Calculated properties

Q: What does DFT-r2SCAN give for Ca on Al's site next to a vacancy of N in wurtzite AlN in P63mc (charge -2) (remark: the vacancy's electrons may be shared out unevenly)?
A: The Bader charge on a single N atom at 3.1 Å from the defect centre is -2.40 e, the Bader charge on a single N atom at 3.2 Å from the defect centre is -2.40 e, the average Bader charge of 2 Al atoms 3.3 Å from the defect center is 2.39 e, the Bader charge on a single N atom at 3.3 Å from the defect centre is -2.42 e, the Bader charge on a single N atom at 3.4 Å from the defect centre is -2.45 e and the Bader charge on a single N atom at 3.6 Å from the defect centre is -2.41 e.